First-principles data

RPBE gives the (11-20) surface of AuAgAl (R3m) (t_film = 4.4 Å) a near-Fermi-level density of states (DOS, window half-width ≈ 0.2 eV) of 0.529 states/eV per atom.

GGA-PBEsol gives CaGa (Cmcm) a near-Fermi-level density of states (DOS, window half-width ≈ 0.2 eV) of 0.470 states/eV per atom.

GGA-PBE predicts that the (100) surface of ordered W0.5Mo0.5Si2 (Cmmm) (t_film = 11.4 Å) has a near-Fermi-level density of states (DOS, window half-width ≈ 0.2 eV) of 0.455 states/eV per atom.

r²SCAN gives CaNiZnP2 (I-4m2) a near-Fermi-level density of states (DOS, window half-width ≈ 0.2 eV) of 0.491 states/eV per atom.

r²SCAN gives a (100)-oriented film of TiSi (approx. thickness 7 Å, Zr instead of the outermost Ti) a near-Fermi-level density of states (DOS, window half-width ≈ 0.2 eV) of 0.472 states/eV per atom.

GGA-PBE gives the (11-20) surface of Sr2N (R-3m) (t_film = 9.6 Å) a near-Fermi-level density of states (DOS, window half-width ≈ 0.2 eV) of 0.411 states/eV per atom.

PBE+D3(BJ) predicts that an isolated sheet of α-TiCl3 (1 ML) has a near-Fermi-level density of states (DOS, window half-width ≈ 0.2 eV) of 0.683 states/eV per atom, a near-EF spin polarization of 99.99 % and a maximum spin magnetic moment on a single atom of 0.740 Bohr magnetons.

GGA-PBE predicts that the (001) surface of NiS2 (Pnma) (t_film = 5.5 Å) has a near-Fermi-level density of states (DOS, window half-width ≈ 0.2 eV) of 0.644 states/eV per atom.

RPBE predicts that AgNiIn (I4mm) has a near-Fermi-level density of states (DOS, window half-width ≈ 0.2 eV) of 0.537 states/eV per atom and a mean magnitude of the group velocity on the Fermi surface of 6.241 10⁵ m/s.

GGA-PBE predicts that the (100) surface of MnP-type PtSi (t_film = 11.2 Å) has a near-Fermi-level density of states (DOS, window half-width ≈ 0.2 eV) of 0.282 states/eV per atom.

GGA-PBEsol predicts that the (110) surface of TiVSi4 (F222) (t_film = 8.1 Å) has a near-Fermi-level density of states (DOS, window half-width ≈ 0.2 eV) of 0.673 states/eV per atom.

rev-vdW-DF2 gives a (11-20)-oriented film of ZrB2 (approx. thickness 8 Å, Ti instead of the outermost Zr) a near-Fermi-level density of states (DOS, window half-width ≈ 0.2 eV) of 0.482 states/eV per atom.

GGA-PBEsol predicts that a (110)-oriented film of V (approx. thickness 11 Å, Mn instead of the outermost V) has a near-Fermi-level density of states (DOS, window half-width ≈ 0.2 eV) of 0.941 states/eV per atom.

GGA-PBEsol gives the (001) surface of orthorhombic PdSi (t_film = 12.1 Å) a near-Fermi-level density of states (DOS, window half-width ≈ 0.2 eV) of 0.423 states/eV per atom.

GGA-PBEsol predicts that the (001) surface of NaCl-type LaP (t_film = 9.1 Å) (remark: doubtful) has a near-Fermi-level density of states (DOS, window half-width ≈ 0.2 eV) of 0.053 states/eV per atom.

GGA-PBE gives the (100) surface of NbW2 (I4/mmm) (4.8 Å film) a near-Fermi-level density of states (DOS, window half-width ≈ 0.2 eV) of 1.591 states/eV per atom.

LDA gives the (10-10) surface of Co2NiSi6 (P-3m1) (t_film = 13.0 Å) a near-Fermi-level density of states (DOS, window half-width ≈ 0.2 eV) of 0.365 states/eV per atom.

GGA-PBEsol predicts that HfTaSe4 (P2/m) has a near-Fermi-level density of states (DOS, window half-width ≈ 0.2 eV) of 0.350 states/eV per atom.

r²SCAN+rVV10 gives the (10-10) surface of NiAl (R-3m) (t_film = 3.9 Å) a near-Fermi-level density of states (DOS, window half-width ≈ 0.2 eV) of 0.600 states/eV per atom.

revPBE gives B1 HoS a near-Fermi-level density of states (DOS, window half-width ≈ 0.2 eV) of 2.071 states/eV per atom, a mean magnitude of the group velocity on the Fermi surface of 1.209 10⁵ m/s, a near-EF spin polarization of -86.65 % and a maximum spin magnetic moment on a single atom of 3.459 Bohr magnetons.

GGA-PBE predicts that the (001) surface of TiMo (P21/m) (t_film = 20.2 Å) has a near-Fermi-level density of states (DOS, window half-width ≈ 0.2 eV) of 1.264 states/eV per atom.

GGA-PBE gives the (001) surface of HfTi2N3 (Immm) (t_film = 13.9 Å) a near-Fermi-level density of states (DOS, window half-width ≈ 0.2 eV) of 0.387 states/eV per atom.

GGA-PBE predicts that the (110) surface of ordered Hf0.5Ti0.5C (P4/mmm) (t_film = 4.5 Å) (remark: doubtful) has a near-Fermi-level density of states (DOS, window half-width ≈ 0.2 eV) of 0.083 states/eV per atom.

GGA-PBEsol gives 3R-NbS2 a near-Fermi-level density of states (DOS, window half-width ≈ 0.2 eV) of 0.851 states/eV per atom and a mean magnitude of the group velocity on the Fermi surface of 2.561 10⁵ m/s.